Calculated properties

Formula  Space group  Case  Theory  Result
TaRh2  Pnma  (001) surface, 4.1 Å film  r²SCAN  surface formation energy 2.4 J/m²
Zr2VSe6  -  selenium-site bromine in a sheet, substituted fraction x = 1/24  GGA-PBEsol  unit-cell parameter a 6.250 Å; z_max − z_min of the atomic positions 3.230 Å; mean distance between the dopant and its 3 nearest neighbours 2.776 Å; relative change in area per atom 0.673 %